First-principles data

MgHfN$_2$ in R$\bar{3}$m, rhombohedral (under 2.5 GPa) was studied in r²SCAN, where its lattice constant a equals 3.161 Å, its lattice constant c equals 15.23 Å, its density equals 8.721 g/cm³, its mean distance to the nearest neighbour equals 2.206 Å, its shortest distance from Hf to its first shell of neighbours equals 2.188 Å and its longest distance from Hf to its first shell of neighbours equals 2.188 Å.
Ba$_2$MgZnGe$_2$ in P$\bar{4}$m2, tetragonal was studied in SevenNet-l3i5 (machine-learned potential), where its volume equals 28.5 Å³ per atom.
Within PBEsol, Lu$_3$HfPd$_4$ in Cm, monoclinic is found to have a lowest optical phonon at the zone centre (negative if imaginary) of 24.58 cm⁻¹.
SnCd3S2Se2 in R3m was studied in PET-MAD-S 1.6 (machine-learned potential) (remark: without LO-TO splitting), where its highest zone-center phonon frequency equals 249 cm⁻¹.
Within HSE06, Cs2SeI4 in I4/mmm (-2.4% biaxial strain in the (001) plane) is found to have a calculated smallest direct gap of 2.593 eV, an energy relative to the unstrained cell of 2.238 meV/atom and a mean in-plane stress, positive in tension of -0.287 GPa.
Rb$_2$MgZnF$_6$ in Fm$\bar{3}$m, cubic was studied in PBEsol, where its bulk modulus equals 76 GPa.
Ca$_2$Pd$_3$Cu in R$\bar{3}$m, rhombohedral was studied in HSE06, where its formation energy equals -0.70 eV per atom.
Within PBEsol, MgRh2B2 in I4/mmm is found to have a bulk modulus of 208 GPa.
In$_5$NP$_3$As in Imm2, orthorhombic (uniaxial [100] strain of -3%, laterally clamped) was studied in r2SCAN+D3(BJ), where its energy relative to the unstrained cell equals 9.329 meV/atom and its uniaxial stress, positive in tension equals -4.330 GPa.
Within PET-OMat-S (machine-learned potential), LaCu2GeSi in I4mm is found to have a volume of 17.7 Å³ per atom.
h-BN (under uniaxial strain of +1.2% in the [1$\bar{1}$00] direction) was studied in GFN1-xTB (tight binding), where its energy relative to the unstrained cell equals 3.151 meV/atom and its uniaxial stress, positive in tension equals 8.994 GPa.
Al$_4$P$_2$AsSb in Amm2, orthorhombic (-0.75% (001) biaxial strain) was studied in r²SCAN, where its lowest optical phonon at the zone centre (negative if imaginary) equals 62.79 cm⁻¹, its mean lattice thermal conductivity at 300 K equals 41.14 W/(m K) and its mean lattice thermal conductivity at 300 K with a single isotope of each element equals 41.91 W/(m K).
Rb$_2$TeBr$_4$ in I4/mmm, tetragonal (at the lattice parameters of Rb$_2$SeBr$_4$) was studied in HSE06, where its calculated band gap equals 2.78 eV.
Within PBEsol, Ag2Ga2SeSTe2 in P1 is found to have a formation energy of -0.33 eV per atom.
GaSbTeO$_6$ in P312, trigonal was studied in HSE06 (remark: without LO-TO splitting), where its highest zone-center phonon frequency equals 700 cm⁻¹.
AgBeAs in P6$_3$/mmc, hexagonal was studied in r2SCAN+D4, where its volume equals 16.5 Å³ per atom.